Computed values

## hydrogen-terminated germanium (100) in the 2×1 reconstruction (one H at each end of every dimer), recoil ejection of GeH from the surface, center-of-mass impulse on GeH along the outward normal, with its Ge atom 1.45 Å below the highest atom and 3 Ge-Ge bonds to the substrate, cell area 1.28 nm², T = 0 K
r²SCAN molecular dynamics results
remark: not checked against measurements
outward kinetic energy left to the GeH once it has escaped (estimated after a recoil of 8.04 eV): 0.63 eV
outward kinetic energy left to the GeH once it has escaped (estimated after a recoil of 8.482 eV): 1.21 eV